Computed values

non-crystalline In–Ga–Zn oxide with [In]:[Ga]:[Zn] = 1:2:1, O atom (neighbours Zn at 1.99 Å (which has 4 O), In at 2.16 Å (6 O), Ga at 2.18 Å (5 O), In at 2.23 Å (6 O)), pristine, quenched model 5, 1 eV broadening, energies calibrated against the measured ZnO peak | LAK with a full core hole on r2SCAN geometries (remark: such values missed their lab check; a learned potential made the glass) | oxygen K-edge XAS onset (0.25 Mb cross-section threshold): 531.65 eV | E_centroid (O K-edge XAS, 528–548 eV): 538.11 eV | O K-edge XANES peak energy (peak 1 of 2): 534.1 eV | photon energy of O K-edge absorption peak 2 of 2: 538.4 eV
fluorinated monoclinic HfO2(-111) surface at a F coverage of 18.3 nm⁻², ligand transfer F* + PCl3 → Cl* + PFCl2, which hands Cl to a top Hf atom (originally bonded to 5 F and 3 O), surface unit cell of 1.31 nm² | RPBE//r2SCAN+rVV10 (remark: r2SCAN+rVV10 missed its lab check on barriers; a lower path may exist; other bonds change too; the product has a lower form; the starting site has a lower form; the surface is metastable, as it has a lower form) | maximum energy climb along the path through desorption, from any state to a later one: 2.01 eV
α-cristobalite SiO2(101) with a single-silanol density of 4.9 nm⁻², band of the umbrella of CH3 bonded to Si (3 modes per cell) at the reacting site before the step O-SiMe3* + ZrCl4 → O-ZrCl3* + SiMe3Cl (earlier: SiMe3(NMe2) binds at O-H and loses NMe2 as HNMe2), 1.6 nm² supercell | DFT-PBEsol (remark: such values missed their lab check in r2SCAN+rVV10) | intensity-weighted mean harmonic frequency: 1216 cm^-1
N vacancy near the interface of SiO2 on Si3N4 (model 2), a-Si3N4, 4.9 Å from interface 2, 3-Si-bonded site, E_F at a-Si3N4 VBM, chemical potential from the N2 molecule | DFT-r2SCAN (remark: one site in one model; not checked against measurements) | E_form(q = +1): 1.98 eV | E_form(q = -1): 5.40 eV